Simulation summary

r2SCAN on HSE06 geometries run on α-quartz SiO2 [P3_221], complex of arsenic at the silicon position and aluminum at the silicon position, charge +1, spin 1/2, about C1 symmetry, nucleus: O with 1 Si at 1.60 Å and 1 Al at 1.68 Å, 2.77 Å from the atom with the most spin (remark: HSE06, which gave the structure, may spread the hole too far; in a test radical the isotropic part was over 25% off the all-electron value) finished: ¹⁷O hyperfine coupling (Axx + Ayy + Azz)/3 = -11.3 MHz, axial component of the ¹⁷O hyperfine tensor, (A∥ − A_iso)/2 = -18.4 MHz
DD-PBE0 on HSE06 geometries run on α-Al2O3 [R-3c], complex of an aluminum-site vacancy and chlorine at the oxygen position, charge -1, spin 1/2, about C1 symmetry, nucleus: O with 4 Al at 1.85 to 2.08 Å, 2.31 Å from the atom with the most spin finished: ¹⁷O hyperfine coupling (Axx + Ayy + Azz)/3 = -30.8 MHz, axial component of the ¹⁷O hyperfine tensor, (A∥ − A_iso)/2 = -18.1 MHz, ¹⁷O nuclear quadrupole coupling e²Qq/h = 3.01 MHz, site spin magnetisation (Voronoi-cell integration) = 0.101 electrons